r2SCAN run on lanthanum gallium silicide (La3Ga4Si4) (C2/m, No. 12) finished: shortest Ga–Si bond length = 2.43 Å, shortest Ga–Ga distance = 2.45 Å, shortest La–Ga bond length = 3.21 Å, shortest La–Si bond length = 3.25 Å
r2SCAN run on yttrium scandium phosphide (YSc2P3) (Immm, No. 71) finished: shortest Sc–P bond length = 2.66 Å, shortest Y–P bond length = 2.73 Å